Simulation summary

Ra2AcIrO6 in R-3, #148 was studied in r²SCAN, where its heat of formation equals -2.43 eV/atom.

Zn8GaAl6 in P-3, #147 was studied in r²SCAN, where its lightness in the CIE L*a*b* color space equals 95, its CIELAB a* equals 0.00, its b* value equals 0.00 and its CIELAB chroma C* equals 0.00.

Within r²SCAN, Sr2RhAg3Sn4 in P-4m2, #115 is found to have an average QTAIM atomic volume of Sr of 20.5 Å³, an average QTAIM atomic volume of Rh of 24.7 Å³, an average QTAIM atomic volume of Ag of 24.4 Å³ and an average QTAIM atomic volume of Sn of 27.1 Å³.

La2RhPdGe4 in Amm2, #38 was studied in r²SCAN, where its unscreened Drude plasma frequency ħω_p equals 4.44 eV, its minimum unscreened plasma energy over polarizations equals 2.47 eV, its ħω of the lowest plasmon equals 13.09 eV, its solar absorptance of an opaque sample equals 45 %, its T_lum (film thickness 10 nm) equals 31 % and its hyperbolic bandwidth equals 0.00 eV.

Within r²SCAN, BaSr2Ag2Sn2 in R-3m is found to have a shortest Ag–Sn bond length of 2.92 angstrom, a shortest Sr–Sn bond length of 3.27 angstrom and a shortest Ba–Ag bond length of 3.72 angstrom.

Within r2SCAN+rVV10, Sn3TeSeS in P21/m is found to have a heat of formation of -0.39 eV/atom.

Y2FeRh2Ir2B4 in Fmmm, #69 was studied in r²SCAN, where its plasma frequency equals 2.89 eV, its Fermi-surface rms average of vF equals 4.88 ×10⁵ m/s, its resistivity–mean free path product (ρλ) equals 29.8 ×10⁻¹⁶ Ω m², its ħω_p,min equals 2.80 eV, its maximum Drude plasma frequency equals 2.99 eV and its ρ × λ (best axis) equals 29.3 ×10⁻¹⁶ Ω m².

Within r²SCAN, CaZrPd2 in P4/mmm, #123 is found to have a Ca-3d N(EF) per eV per Ca atom of 0.44, a Zr-4d N(EF) per eV per Zr atom of 1.07 and a Pd-4d N(EF) per eV per Pd atom of 0.18.

Tl2HgGeSe4 in I-42m, #121 was studied in r2SCAN+rVV10, where its average QTAIM atomic volume of Tl equals 27.6 Å³, its average QTAIM atomic volume of Hg equals 24.3 Å³, its average QTAIM atomic volume of Ge equals 15.2 Å³ and its average QTAIM atomic volume of Se equals 30.4 Å³.

Within r²SCAN, KMnTeO6 in P312, #149 is found to have a NV (300 K) of 7.6e+19 cm^-3, a VB1–VB2 splitting in the spin channel of the VBM of 0.36 eV and a splitting between the highest spin-up and highest spin-down valence states of 0.58 eV.

Within r²SCAN, K3Cd2PdF9 in P-3m1, #164 is found to have a shortest Pd–F bond length of 2.15 angstrom, a shortest Cd–F bond length of 2.18 angstrom and a shortest K–F bond length of 3.00 angstrom.

Cs3AsCl6 in P21/c was studied in r2SCAN+rVV10, where its electron effective mass me* along the b direction equals 1.2 m₀, its electron mass parallel to the a-axis equals 1.5 m₀ and its electron effective mass perpendicular to the ab plane equals 5.9 m₀.

Within r²SCAN, BaGaO(BO3) in Pccn is found to have a number of 2p electrons per boron atom in filled states of 1.0, a centre of gravity of the occupied B 2p states with respect to the top of the valence band of -3.58 eV, a number of 2p electrons per oxygen atom in filled states of 5.1 and a centre of gravity of the occupied O 2p states with respect to the top of the valence band of -1.98 eV.

Within r2SCAN+rVV10 shifted to the HSE06 gap, K2ThSnTe4 in P2/m, #10 is found to have a long-wavelength index of refraction of 2.83, an optical dielectric constant of 7.98, an optical constant n at 589 nm of 3.51, a Δn(λ → ∞) of 0.438, an optical birefringence at 589 nm of 1.096 and a photon energy hν at the 1 per micron onset of direct absorption of 2.15 eV.

Within r²SCAN, RbAcPd6O8 in Pm-3, #200 is found to have an Ac-6d N(EF) per eV per Ac atom of 0.005, an Ac-5f N(EF) per eV per Ac atom of 0.015, a Pd-4d N(EF) per eV per Pd atom of 0.32 and an O-2p N(EF) per eV per O atom of 0.062.

Ba2MnCrO6 in C2/m was studied in r2SCAN+U, where its average QTAIM atomic volume of Ba equals 22.9 Å³, its average QTAIM atomic volume of Mn equals 6.5 Å³, its average QTAIM atomic volume of Cr equals 6.6 Å³ and its average QTAIM atomic volume of O equals 13.0 Å³.

Within r2SCAN+U+rVV10, ZnMnIn2Br6 in P1, #1 is found to have a largest on-site spin moment (sphere-integrated) of 4.37 μ_B.

Within r2SCAN+rVV10, Y8SiTe4S3 in R-3m is found to have a (ρλ)_max (worst transport axis) of 56.0 ×10⁻¹⁶ Ω m².

La3ZnSn in C2/m was studied in r²SCAN, where its Fermi-level density of states g(EF) in the presence of SOC equals 0.74 per eV per atom.

Within r²SCAN, In6Ge2IrO8 in Fm-3m is found to have a B0 of 123 GPa.

MnFe2Pt9 in P4/mmm, #123 was studied in r²SCAN, where its slope of ln(magnetic moment) vs. ln(volume) equals 0.44 and its inverse volume compressibility equals 240 GPa.

TlRh(SO4)2 in C2/m, #12 was studied in HSE, where its calculated smallest direct band-gap energy Eg,dir equals 3.37 eV, its calculated band gap with SOC equals 3.30 eV and its calculated lowest direct energy gap with spin–orbit effects equals 3.38 eV.

Rb2Zn2F7 in Cmmm, #65 was studied in r²SCAN, where its largest on-site spin moment (sphere-integrated) equals 0.16 μ_B.

Within r2SCAN+U, CoSn2V3(PO4)6 in P1, #1 is found to have a number of 3d electrons per vanadium atom in filled states of 2.9, a centre of gravity of the occupied V 3d states with respect to the top of the valence band of -3.92 eV, a number of 3p electrons per phosphorus atom in filled states of 1.0, a centre of gravity of the occupied P 3p states with respect to the top of the valence band of -6.27 eV, a number of 2p electrons per oxygen atom in filled states of 5.0 and a centre of gravity of the occupied O 2p states with respect to the top of the valence band of -4.10 eV.

MgAg2Ga2 in C2/m, #12 was studied in r²SCAN, where its calculated band-gap energy equals 0.00 eV.

Within r²SCAN, Ba3Ta6Si4O26 in P-62m, #189 is found to have an absolute value of eQV_zz/h at the tantalum nucleus of 1277 MHz, a frequency of the uppermost Ta NQR line of 274 MHz, a principal component of the electric field gradient at the silicon site of 0.24 ×10²¹ V/m² and a Si-site field-gradient asymmetry parameter of 0.00.

Within r2SCAN+rVV10 shifted to the HSE06 gap, LiPb2Br4Cl in C2/m, #12 is found to have a photon energy hν at the 1 per micron onset of direct absorption of 4.03 eV, a calculated absorption edge offset above Eg of 0.31 eV, a photon energy hν at the 10 per micron onset of direct absorption of 4.47 eV, an α_dir(589 nm) of 0.00 per μm and a η_max of an ideal 0.5 μm thick solar cell (direct transitions only) of 0.0 %.

AcNpTiO6 in P312, #149 was studied in r2SCAN+U, where its average volume per atom equals 15.3 A^3/atom.

Within r²SCAN, CaScRuO6 in P-31c, #163 is found to have a single-crystal elastic constant C11 of 217 GPa, a single-crystal elastic constant C12 of 109 GPa, a single-crystal elastic constant C13 of 66.4 GPa, a single-crystal elastic constant C33 of 97.5 GPa, a single-crystal elastic constant C44 of 48.4 GPa and a single-crystal elastic constant C15 of 13.7 GPa.

Within r²SCAN, Zn2In3 in P63/mmc, #194 is found to have a (ρλ)_max (worst transport axis) of 13.3 ×10⁻¹⁶ Ω m².

Within r²SCAN, Co2Ni5Cu in Immm is found to have an average QTAIM atomic volume of Co of 10.6 Å³, an average QTAIM atomic volume of Ni of 10.8 Å³ and an average QTAIM atomic volume of Cu of 11.4 Å³.

K2PaOsO6 in Fm-3m, #225 was studied in r²SCAN, where its average on-site plus induced spin moment μs per Os equals 2.81 μ_B.